Computed values

Calculations on monoclinic CdHg2MnS4 [Cm] with r2SCAN meta-GGA (remark: not the ground state) yield a net magnetic moment μ of 0.62 Bohr magnetons per atom.
Calculations on triclinic AgOTe [P1] ((001)-plane biaxial strain: -1%) with r2SCAN meta-GGA yield a lowest zone-center optical phonon frequency (negative if imaginary) of 31.59 cm^-1, an average high-frequency dielectric constant of 8.379 and an orientationally averaged refractive index in the long-wavelength limit of 2.895.